Calculated properties

## W2C (space group P-31m), Se substituting for C (site 1 of 2), 1 in 9
GGA-PBEsol results
density of states within about 0.4 eV of the Fermi energy: 0.538 states/eV per atom

## TiNbMo2 (space group Fm-3m, #225)
SG4 results
density of states within about 0.4 eV of the Fermi energy: 1.188 states/eV per atom